First-principles data

Within scalar-relativistic CCSD(T), an isolated Ti⁰–Te⁰ atom pair (ΔE = E_pair − ΣE_atom, lowest electronic state identified) (remark: not checked against measurements) is found to have an interatomic potential at 1.2 Å of 78.21 eV, an interatomic potential at 1.5 Å of 22.85 eV, an interatomic potential at 1.6 Å of 14.43 eV, an interatomic potential at 1.8 Å of 4.230 eV, an interatomic potential at 2 Å of -0.494 eV and an interatomic potential at 2.2 Å of -2.478 eV.
an isolated Be⁰–Pd⁰ atom pair (ΔE = E_pair − ΣE_atom, lowest electronic state identified) was studied in scalar-relativistic MP2 (remark: not checked against measurements), where its interatomic potential at 0.125 Å equals 8472.5 eV, its interatomic potential at 0.15 Å equals 6138.9 eV, its interatomic potential at 0.2 Å equals 3622.3 eV, its interatomic potential at 0.25 Å equals 2337.9 eV, its interatomic potential at 0.3 Å equals 1554.2 eV and its interatomic potential at 0.35 Å equals 1058.4 eV.
an isolated O⁰–F⁰ atom pair (ΔE = E_pair − ΣE_atom, lowest electronic state identified) was studied in scalar-relativistic Hartree-Fock (remark: not checked against measurements; the basis may hold a barely bound electron too tightly), where its interatomic potential at 0.7 Å equals 49.90 eV.
Within scalar-relativistic r²SCAN, an isolated pair of neutral Ba and Ir atoms (lowest electronic state found, relative to the separate atoms) (remark: not checked against measurements) is found to have an interatomic potential at 0.9 Å of 530.9 eV, an interatomic potential at 1 Å of 329.6 eV and an interatomic potential at 1.1 Å of 204.6 eV.
Within scalar-relativistic ωB97M-V, an isolated Be⁰–Hf⁰ atom pair (ΔE = E_pair − ΣE_atom, lowest electronic state identified) (remark: not checked against measurements) is found to have an interatomic potential at 0.15 Å of 8588.4 eV, an interatomic potential at 0.2 Å of 4739.7 eV, an interatomic potential at 0.25 Å of 2867.9 eV, an interatomic potential at 0.3 Å of 1865.4 eV, an interatomic potential at 0.35 Å of 1270.4 eV and an interatomic potential at 0.4 Å of 888.4 eV.
an isolated Zr⁰–Ta⁰ atom pair (ΔE = E_pair − ΣE_atom, lowest electronic state identified) was studied in scalar-relativistic MP2 (remark: not checked against measurements; lacks spin-orbit coupling, which matters here; far from CCSD(T), as second order isn't enough), where its interatomic potential at 1.4 Å equals 26.80 eV, its interatomic potential at 1.5 Å equals 13.72 eV, its interatomic potential at 1.6 Å equals 5.551 eV and its interatomic potential at 1.8 Å equals -2.090 eV.
an isolated Zn⁰–Ir⁰ atom pair (ΔE = E_pair − ΣE_atom, lowest electronic state identified) was studied in scalar-relativistic MP2 (remark: not checked against measurements; lacks spin-orbit coupling, which matters here), where its interatomic potential at 1 Å equals 168.5 eV, its interatomic potential at 1.1 Å equals 104.8 eV, its interatomic potential at 1.2 Å equals 65.88 eV, its interatomic potential at 1.4 Å equals 25.90 eV, its interatomic potential at 1.5 Å equals 15.96 eV and its interatomic potential at 2 Å equals 0.237 eV.
Within scalar-relativistic PBE0, an isolated Sb⁰–Bi⁰ atom pair (ΔE = E_pair − ΣE_atom, lowest electronic state identified) (remark: not checked against measurements) is found to have an interatomic potential at 0.4 Å of 9085.5 eV, an interatomic potential at 0.45 Å of 6394.5 eV, an interatomic potential at 0.5 Å of 4660.1 eV, an interatomic potential at 0.6 Å of 2633.2 eV, an interatomic potential at 0.7 Å of 1537.5 eV and an interatomic potential at 0.8 Å of 937.6 eV.
the isolated neutral P–P diatomic system (ΔE = E_pair − ΣE_atom, lowest electronic state identified) was studied in scalar-relativistic r²SCAN (remark: not checked against measurements), where its interatomic potential at 1.5 Å equals 0.484 eV, its interatomic potential at 1.6 Å equals -2.399 eV and its interatomic potential at 1.8 Å equals -4.719 eV.
Within scalar-relativistic LDA, an isolated pair of neutral B and Ti atoms (lowest electronic state found, relative to the separate atoms) (remark: not checked against measurements) is found to have an interatomic potential at 0.35 Å of 719.3 eV, an interatomic potential at 0.4 Å of 514.5 eV, an interatomic potential at 0.45 Å of 380.7 eV, an interatomic potential at 0.5 Å of 288.5 eV, an interatomic potential at 0.6 Å of 168.7 eV and an interatomic potential at 0.7 Å of 96.11 eV.
Within scalar-relativistic r²SCAN, an isolated F⁰–Sr⁰ atom pair (ΔE = E_pair − ΣE_atom, lowest electronic state identified) (remark: not checked against measurements) is found to have an interatomic potential at 0.15 Å of 11265.7 eV, an interatomic potential at 0.2 Å of 6607.2 eV, an interatomic potential at 0.25 Å of 4191.8 eV, an interatomic potential at 0.3 Å of 2755.3 eV, an interatomic potential at 0.35 Å of 1876.2 eV and an interatomic potential at 0.4 Å of 1322.0 eV.
Within scalar-relativistic MP2, an isolated Na⁰–Cu⁰ atom pair (ΔE = E_pair − ΣE_atom, lowest electronic state identified) (remark: not checked against measurements) is found to have an interatomic potential at 0.45 Å of 856.0 eV, an interatomic potential at 0.5 Å of 627.2 eV, an interatomic potential at 0.6 Å of 359.2 eV, an interatomic potential at 0.7 Å of 219.0 eV, an interatomic potential at 0.8 Å of 135.9 eV and an interatomic potential at 0.9 Å of 82.35 eV.
Within scalar-relativistic r²SCAN, an isolated Co⁰–As⁰ atom pair (ΔE = E_pair − ΣE_atom, lowest electronic state identified) (remark: not checked against measurements; r2SCAN's free Co atom has a configuration that isn't the lowest in CCSD(T)) is found to have an interatomic potential at 0.9 Å of 164.0 eV, an interatomic potential at 1 Å of 97.32 eV, an interatomic potential at 1.1 Å of 58.70 eV, an interatomic potential at 1.2 Å of 35.45 eV, an interatomic potential at 1.3 Å of 21.00 eV and an interatomic potential at 1.4 Å of 11.94 eV.
Within scalar-relativistic CCSD(T), an isolated Ru⁰–Os⁰ atom pair (ΔE = E_pair − ΣE_atom, lowest electronic state identified) (remark: not checked against measurements; lacks spin-orbit coupling, which matters here) is found to have an interatomic potential at 1.8 Å of -0.979 eV and an interatomic potential at 2 Å of -2.512 eV.
Within scalar-relativistic MP2, an isolated pair of neutral Be and I atoms (lowest electronic state found, relative to the separate atoms) (remark: not checked against measurements) is found to have an interatomic potential at 0.45 Å of 651.3 eV, an interatomic potential at 0.5 Å of 495.2 eV, an interatomic potential at 0.6 Å of 292.9 eV, an interatomic potential at 0.7 Å of 178.5 eV, an interatomic potential at 0.8 Å of 113.3 eV and an interatomic potential at 0.9 Å of 74.78 eV.
Within scalar-relativistic r²SCAN, an isolated pair of neutral H and O atoms (lowest electronic state found, relative to the separate atoms) (remark: not checked against measurements) is found to have an interatomic potential at 0.6 Å of 4.583 eV, an interatomic potential at 0.7 Å of -1.050 eV and an interatomic potential at 0.8 Å of -3.588 eV.